Simulation summary

Task: estimate the DFT-PBEsol result for Mg4Ag3 (R-3) (remark: doubtful).
Answer: N(E) within ~0.4 eV of E_F 0.319 states/eV per atom

Q: What does HISS give for a neutral In vacancy (site 1 of 2) in In5Ga3Te8 (I4/mmm) (32-atom cell)?
A: The N(E) within ~0.4 eV of E_F is 0.322 states/eV per atom.

Q: What does SCAN+rVV10 give for neutral Vac(O) in UO2 (Fm-3m) (24-atom supercell) (remark: doubtful)?
A: The N(E) within ~0.4 eV of E_F is 1.480 states/eV per atom and the degree of spin polarisation around E_F is 91.18 %.

Q: What does DFT-PBEsol give for Si(Al) (12-fold site) in Al3C (R-3m) (1 of 21 replaced)?
A: The N(E) within ~0.4 eV of E_F is 0.229 states/eV per atom.

Q: What does OFR2 give for CuSnZnMnSe4 (C2)?
A: The N(E) within ~0.4 eV of E_F is 0.219 states/eV per atom, the degree of spin polarisation around E_F is -5.11 % and the largest local spin magnetic moment μ_spin is 4.087 Bohr magnetons.

Q: What does TASK give for Ge(Si) (site 4 of 7) in Si6C (I-4m2) (doped with 8.33% germanium)?
A: The N(E) within ~0.4 eV of E_F is 0.022 states/eV per atom.

Task: estimate the PBEsol+U+SOC result for Ta substituting for Cm in CmO2 (Fm-3m) (1 in 8) (remark: doubtful).
Answer: N(E) within ~0.4 eV of E_F 0.456 states/eV per atom

Q: What does DFT-r2SCAN give for Ag(Ni) (5-fold site) in Sr2CuNi3Sb4 (C222) (1 of 9 replaced)?
A: The N(E) within ~0.4 eV of E_F is 0.458 states/eV per atom.

Q: What does DFT-PBEsol give for TaVGe (P-62m)?
A: The N(E) within ~0.4 eV of E_F is 0.755 states/eV per atom, the degree of spin polarisation around E_F is -14.79 % and the largest local spin magnetic moment μ_spin is 0.889 Bohr magnetons.

Task: estimate the WC result for SrRuGe3 (I4mm).
Answer: N(E) within ~0.4 eV of E_F 0.554 states/eV per atom

Task: estimate the DFT-r2SCAN result for Ag5InSn (C2/c).
Answer: N(E) within ~0.4 eV of E_F 0.253 states/eV per atom

Task: estimate the DFT-PBEsol result for Ga(Ge) in ordered PtGe0.5Si0.5 (Pmma) (doped with 12.5% gallium).
Answer: N(E) within ~0.4 eV of E_F 0.164 states/eV per atom

Task: estimate the DFT-PBEsol result for Sr(Ba) in BaZnIn4 (P2_1/m) (1 of 4 replaced).
Answer: N(E) within ~0.4 eV of E_F 0.397 states/eV per atom

Task: estimate the DFT-r2SCAN result for Ga(Si) (next to 1 Hf, 5 Si, 1 Ta and 3 V) in HfTaVSi6 (P2) (1 of 24 replaced).
Answer: N(E) within ~0.4 eV of E_F 0.277 states/eV per atom

Task: estimate the DFT-HSE06 result for Fe5Co3Pt8 (Pm).
Answer: N(E) within ~0.4 eV of E_F 0.292 states/eV per atom, degree of spin polarisation around E_F -32.11 % and largest local spin magnetic moment μ_spin 3.645 Bohr magnetons

Task: estimate the DFT-r2SCAN result for Mg(Cu) in SrCu4As2 (P4_2/mnm) (1 of 16 replaced).
Answer: N(E) within ~0.4 eV of E_F 0.220 states/eV per atom

Task: estimate the DFT-HSE06 result for ScZrTi2P2 (I4mm).
Answer: N(E) within ~0.4 eV of E_F 0.516 states/eV per atom

Task: estimate the DFT-r2SCAN result for Ag2ZnAsSe4 (I-4).
Answer: N(E) within ~0.4 eV of E_F 0.309 states/eV per atom

Q: What does DFT-PBEsol give for V substituting for Ti in MoSi2-type Ti2Pd (I4/mmm) (1 in 18)?
A: The N(E) within ~0.4 eV of E_F is 0.820 states/eV per atom.

Task: estimate the DFT (LDA) result for Zr3GeN (Cmcm).
Answer: N(E) within ~0.4 eV of E_F 0.484 states/eV per atom

Q: What does r²SCAN+rVV10 give for Hf3Fe4In (C2/m)?
A: The N(E) within ~0.4 eV of E_F is 0.911 states/eV per atom.

Task: estimate the DFT-HSE06 result for Ga substituting for Zn in Y2CuZnAs2O2 (P-4m2) (1 in 4).
Answer: N(E) within ~0.4 eV of E_F 0.139 states/eV per atom

Task: estimate the DFT-r2SCAN result for neutral O(i) in Zr3ZnIn2 (P4/mmm) (24-atom supercell).
Answer: N(E) within ~0.4 eV of E_F 0.607 states/eV per atom

Q: What does v2-sregTM give for CaPtPdGa2 (P4/nmm)?
A: The N(E) within ~0.4 eV of E_F is 0.478 states/eV per atom.

Task: estimate the rMS-RPBEl result for NiCo2Te4 (I41/amd).
Answer: N(E) within ~0.4 eV of E_F 0.408 states/eV per atom

Task: estimate the DFT-PBEsol result for Ta2CN (Cmc2_1).
Answer: N(E) within ~0.4 eV of E_F 0.502 states/eV per atom

Q: What does HSEsol give for neutral interstitial vanadium in Hf3Zr3VBi2 (P31m) (27-atom supercell) (remark: doubtful: the average over energy may be far from the value at the Fermi level itself, and can even change the other way)?
A: The N(E) within ~0.4 eV of E_F is 0.574 states/eV per atom.

Task: estimate the HSE12s result for neutral H(i) in Pt7Ag (Fm-3m) (32-atom supercell).
Answer: N(E) within ~0.4 eV of E_F 0.865 states/eV per atom

Task: estimate the HSE12s result for Au(Pd) in TaPd (P4/nmm) (1 of 16 replaced).
Answer: N(E) within ~0.4 eV of E_F 0.457 states/eV per atom

Q: What does DFT-PBEsol give for neutral Pd(Pt) in TaRuPtPd (Pmmm) (32-atom supercell)?
A: The N(E) within ~0.4 eV of E_F is 0.581 states/eV per atom.

Task: estimate the optPBE-vdW result for a neutral F interstitial in MnZnFe4O8 (F-43m) (28-atom cell).
Answer: N(E) within ~0.4 eV of E_F 0.638 states/eV per atom, degree of spin polarisation around E_F -79.61 %, M_tot per cell 17 Bohr magnetons and largest local spin magnetic moment μ_spin 4.017 Bohr magnetons

Task: estimate the DFT-PBEsol result for neutral Vac(Ti) in TiMo7 (R-3m) (32-atom supercell).
Answer: N(E) within ~0.4 eV of E_F 0.669 states/eV per atom